First-principles data

hexagonal SiC (silicon carbide) in P6₃mc, interstitial Ni at the C core of the basal 30° Shockley partial, 4H polytype, Burgers vector 1/3⟨1-100⟩, line along ⟨11-20⟩, glide plane (0001), core structure: glide set, with its core atoms paired along the line, one defect per 12.3 Å of line by HSE06 on r2SCAN geometries (remark: the same calculation in r2SCAN missed its lab check in Si; the core shifts or is rebuilt, so it depends on the defects' spacing) -> binding energy to the dislocation (positive if they attract, Fermi level 0.46 eV above the valence band) 1.51 eV, binding energy to the dislocation (positive if they attract, Fermi level 2.39 eV above the valence band) 1.91 eV
cubic GaAs (gallium arsenide) in F4̄3m, Ga on As's site at the As core of the 90° Shockley partial, Burgers vector 1/6⟨112⟩, line along ⟨110⟩, glide plane (111), core structure: glide set, with the double-period reconstruction, one defect per 16.0 Å of line by dielectric-dependent r2SCAN hybrid on r2SCAN geometries (remark: the same calculation in r2SCAN missed its lab check in Si; includes the potential of a charged line, which depends on the cell) -> binding energy to the dislocation (positive if they attract, Fermi level at mid-gap, charge -2 at the core and -1 in the bulk) 1.92 eV
cubic Si (silicon) in Fd3̄m, interstitial W at the Lomer edge dislocation, Burgers vector 1/2⟨110⟩, line along ⟨110⟩, glide plane (001), core structure: 5/7 ring, one defect per 15.4 Å of line by r²SCAN (remark: this method missed its lab check; the crystal between the cell's cores is strongly sheared) -> binding energy to the dislocation (positive if they attract, charge 0) 1.06 eV
hexagonal GaN (gallium nitride) in P6₃mc, Fe on Ga's site at the threading screw (c-type) dislocation, b = [0001], line direction [0001], lowest-energy core found, one defect every 10.4 Å along the line by dielectric-dependent r2SCAN hybrid on r2SCAN geometries (remark: the same calculation in r2SCAN missed its lab check in Si) -> binding energy to the dislocation (positive if they attract, Fermi level at mid-gap, charge +1 at the core and 0 in the bulk) 0.94 eV
cubic Al (aluminum) in Fm3̄m, W on Al's site at the 1/2⟨110⟩ edge dislocation, slip vector 1/2⟨110⟩ on (111), line sense along ⟨112⟩, one defect per 9.8 Å of dislocation length by GGA-PBEsol (remark: the same calculation in r2SCAN missed its lab check; only the best place tried, as it's hardly bound or is repelled) -> binding energy to the dislocation (positive if they attract) -0.04 eV
cubic Ir (iridium) in Fm3̄m, interstitial H at the 1/2⟨110⟩ edge dislocation, slip vector 1/2⟨110⟩ on (111), line sense along ⟨112⟩, one defect per 9.4 Å of dislocation length by GGA-PBEsol (remark: the same calculation in r2SCAN missed its lab check in other metals) -> binding energy to the dislocation (positive if they attract) 0.61 eV
cubic W (tungsten) in Im3̄m, Ge on W's site at the 1/2⟨111⟩ screw dislocation, Burgers vector b = 1/2⟨111⟩, ξ = ⟨111⟩, linear defect density of 1 per 8.2 Å by GGA-PBEsol (remark: the same calculation in r2SCAN missed its lab check) -> binding energy to the dislocation (positive if they attract) 0.90 eV
cubic InP (indium phosphide) in F4̄3m, In on P's site at the P core of the perfect 60° dislocation, Burgers vector 1/2⟨110⟩, line along ⟨110⟩, glide plane (111), core structure: glide set, with a 5/7 ring and a single period, one defect per 16.7 Å of line by dielectric-dependent r2SCAN hybrid on r2SCAN geometries (remark: the same calculation in r2SCAN missed its lab check in Si; includes the potential of a charged line, which depends on the cell) -> binding energy to the dislocation (positive if they attract, Fermi level 63% of the way up the gap, charge +2 at the core and 0 in the bulk) 2.68 eV